DFT results

When a neutral tin antisite on the germanium site (Sn_Ge) in GeSnO4 (Pmn2_1) (pure-element reservoirs, 24-atom supercell) is calculated with MACE-MPA-0+D3(BJ) (machine-learned potential), the formation energy is -0.11 eV. When a neutral selenium antisite on the mercury site (Se_Hg) (next to 1 Se and 3 Te) in Hg2SeTe (P3m1) (pure-element reservoirs, 36-atom supercell) is calculated with PET-OMAD-S (machine-learned potential), the formation energy is 1.28 eV. When a neutral Li vacancy (5-fold site) in Li4AlTaO6 (Amm2) (36-atom cell, from the pure elements) is calculated with MACE-MPA-0+D3(BJ) (machine-learned potential), the formation energy is 3.93 eV. When a neutral antimony vacancy (V_Sb) in Na4RuPtSb4 (P-1) (pure-element reservoirs, 30-atom supercell) is calculated with DFT (PBE), the formation energy is 1.29 eV. We ran DFT (r2SCAN) on a neutral Si vacancy (site 1 of 4) in CoNi3Si8 (C2/m) (36-atom cell, from the pure elements) and found that its formation energy is 1.16 eV. We ran DFT (r2SCAN) on neutral oxygen at an interstitial site (O_i) in SnGe6Si3 (R3m) (pure-element reservoirs, 30-atom supercell) and found that its formation energy is -2.31 eV. We ran MACE-MPA-0 (machine-learned potential) on a neutral Ru vacancy in RuRhAl2 (P4/mmm) (32-atom cell, from the pure elements) and found that its formation energy is 1.81 eV. We ran AM05 on a neutral rubidium vacancy (V_Rb) in Rb2KTaO8 (I-42m) (pure-element reservoirs, 24-atom supercell) (remark: doubtful: it includes the strain energy of another functional's geometry) and found that its formation energy is 3.70 eV. When a neutral silicon vacancy (V_Si) (3-fold site) in Ba3Si4 (P4_2/mnm) (Ba-rich case, periodic cell with 28 atoms) is calculated with DFT (PBEsol), the formation energy is 0.09 eV. When a neutral platinum antisite on the yttrium site (Pt_Y) in YPtBi (yttrium platinum bismuthide) (F-43m) (pure-element reservoirs, 24-atom supercell) is calculated with DFT (r2SCAN), the formation energy is 4.93 eV. We ran PET-OMat-S (machine-learned potential) on a neutral As vacancy in In4AsN3 (P-43m) (32-atom cell, from the pure elements) and found that its formation energy is 0.54 eV. We ran DFT (PBEsol) on a neutral antimony antisite on the gallium site (Sb_Ga) in InGaAl2Sb4 (Pm) (pure-element reservoirs, 32-atom supercell) and found that its formation energy is 1.51 eV. When a neutral molybdenum vacancy (V_Mo) (site 2 of 4) in Mo4S7Se (Pm) (pure-element reservoirs, 24-atom supercell) is calculated with DFT (PBE) (remark: doubtful: it includes the strain energy of another functional's geometry), the formation energy is 5.65 eV. We ran DFT (PBEsol) on a neutral Si interstitial in Ge3Si (P-1) (32-atom cell, Ge-rich) (remark: doubtful: it includes the strain energy of another functional's geometry) and found that its formation energy is 2.72 eV. When a neutral germanium antisite on the silicon site (Ge_Si) (next to 4 Ge) in Si4CGe3 (Amm2) (pure-element reservoirs, 32-atom supercell) is calculated with DFT (PBEsol), the formation energy is 0.18 eV. When a neutral Te vacancy in Mo2S2SeTe (P3m1) (24-atom cell, from the pure elements) is calculated with SevenNet-l3i5+D3(BJ) (machine-learned potential), the formation energy is 1.23 eV. When a neutral sulfur vacancy (V_S) in a sheet of ZrS2 (zirconium disulfide) (S-rich, in-plane ε_xx = ε_yy = -0.75%, 36 atoms per cell) is calculated with DFT (LDA) (remark: doubtful: it includes the strain energy of another functional's geometry), the formation energy is 2.98 eV. We ran SevenNet-l3i5+D3(BJ) (machine-learned potential) on a neutral N vacancy (next to 1 Al and 3 In) in InGaAlN3 (P3m1) (36-atom cell, from the pure elements) and found that its formation energy is 1.77 eV. When neutral lithium at an interstitial site (Li_i) in Cs2Rb2Cl3Br (Pmm2) (biaxial ε_∥ = +0.8% on (100) ≡ {110}_tet, 32 atoms/cell, μ_i from the pure elements) is calculated with DFT (r2SCAN) (remark: doubtful: it includes the strain energy of another functional's geometry), the formation energy is 2.20 eV. When a neutral selenium antisite on the tin site (Se_Sn) (next to 4 S and 2 Se) in Sn2SeS3 (P-3m1) (pure-element reservoirs, 36-atom supercell) is calculated with PBEsol+D3(BJ) (remark: doubtful: it includes the strain energy of another functional's geometry), the formation energy is 1.94 eV. When a neutral molybdenum antisite on the tellurium site (Mo_Te) (site 2 of 4) in MoSTe (P3m1) (pure-element reservoirs, 36-atom supercell) is calculated with rev-vdW-DF2, the formation energy is 3.50 eV. We ran SCC-DFTB (tight binding) on a neutral native silicon interstitial (Si_i) in open-framework silicon (Si24) (pure-element reservoirs, 36-atom supercell) and found that its formation energy is 3.24 eV. When a neutral nitrogen vacancy (V_N) (next to 3 Mo and 3 W) in W2MoN3 (P-6m2) (pure-element reservoirs, 24-atom supercell) is calculated with DFT (r2SCAN), the formation energy is 0.24 eV. When a neutral potassium vacancy (V_K) in KZnP (P6_3/mmc) (referenced to the elemental phases, 24 atoms per supercell, biaxial ε_∥ = -1% in (0001)) is calculated with PET-OMat-S (machine-learned potential), the formation energy is 1.48 eV.